Task: estimate the PBEsol result for the band of the antisymmetric deformation of SiH3 bonded to Si (2 modes per cell) at the reacting site after the step Si2H6(g) → Si2H5* + H* (at an adatom and the nearest rest atom (bare Si and bare Si)) on clean Si(111)-2×2 with adatoms (1.5 nm² cell) (remark: not checked against measurements; the product may have lower forms).
Answer: infrared intensity (per cell, field normal to the surface) 42 km/mol

Task: estimate the PBEsol result for the band of the O-H stretch of weakly hydrogen-bonded OH bonded to Si (2 modes per cell) at the reacting site before the step O-HfCl3* + H2O → O-HfCl2(OH)* + HCl (earlier: HfCl4 binds at O-H and loses Cl as HCl) on α-cristobalite SiO₂(101) surface with 4.9 single silanol groups per nm² (1.6 nm² cell) (remark: not checked against measurements; rough, from few k-points).
Answer: infrared intensity (per cell, summed over both in-plane directions) 670 km/mol